Simulation summary

monoclinic Co3Se4 by r2SCAN+rVV10 → resistivity times mean free path 165.0 10⁻¹⁶ Ω m², resistivity times mean free path, along the best axis 133.5 10⁻¹⁶ Ω m², resistivity times mean free path, along the worst axis 217.0 10⁻¹⁶ Ω m², spin polarisation of the current, negative for the minority spin 0.00 %
tetragonal Ba3Ru2O7 in I4/mmm by r²SCAN → resistivity times mean free path 33.3 10⁻¹⁶ Ω m², resistivity times mean free path, along the best axis 22.3 10⁻¹⁶ Ω m², spin polarisation of the current, negative for the minority spin -59 %